Computed values

Formula, Space group, System, Method, E_vac − EF [eV]
Al6 Cu3 Sr2, -, "(10-10) thin film, film thickness ~13 Å, plane indexed on the ordered lattice, Ag replacing the outermost Cu atoms", PBEsol, 3.25
Au1 Ca2 Ga1, "P4/mmm, tetragonal", "(110) facet, 5.0-Å-thick slab", PBEsol, 2.98
Au1 Bi1 Sn1, "F-43m, cubic", "(110) facet, 4.8-Å-thick slab", HSE06, 4.24
Y6CoCu5, Immm, "(001) surface, 21.6 Å film", LDA, 3.46
Al3 Ni1 Sc3 Si2, "P-62m, hexagonal", "(10-10) facet, 11.3-Å-thick slab", HISS, 3.41
Au1 Nb5, "Cmmm, orthorhombic", "(100) facet, 6.9-Å-thick slab", r2SCAN, 4.51
Sc4ZrAg5, P4/mmm, "(110) surface, 4.7 Å film", r2SCAN, 3.62
Se8 Ta1 Zr3, -, 2D sheet, r2SCAN, 5.13
Mg1 Rh2 Si1, "Cmcm, orthorhombic", "(001) facet, 10.5-Å-thick slab", HSE06, 3.86
P1 Pd4, "I4_1/a, tetragonal", "(110) facet, 7.2-Å-thick slab", LDA, 5.13
Ni1 Ru1 W2, -, "(100) thin film, ~8 Å thick ({110} of the parent tetragonal lattice)", HISS, 4.61
Sr4Ca3, -, "(110) film, about 10 Å thick ({110} on the underlying cubic axes), with Ba for the outermost Ca", r2SCAN, 2.60